Calculated properties

| compound | system | functional | remark | rise of the departing fragment at 10.41 fs [Å] | rise of the departing fragment at 22.27 fs [Å] | rise of the departing fragment at 35.43 fs [Å] | rise of the departing fragment at 47.62 fs [Å] | rise of the departing fragment at 64.22 fs [Å] | rise of the departing fragment at 85.56 fs [Å] |
|---|---|---|---|---|---|---|---|---|---|
| monoclinic HfO₂ (1̄11) slab, initially bare and then modified by exchanging O for 2 Cl (3.1 per nm²) | recoil ejection of Hf from the surface, kick along the outward normal to the Hf atom, which has 5 Hf-O and 1 Hf-Cl bonds to the surface and lies 2.63 Å below the highest atom, 1.31 nm² cell at 0 K, one trajectory after a recoil of 22.56 eV, the departing fragment being the kicked atoms with any ligands that hung on them, less any that have broken away | r2SCAN molecular dynamics | may be off, as the trajectory didn't conserve energy well | 0.51 | 1.04 | 1.57 | 2.01 | 2.52 | 3.04 |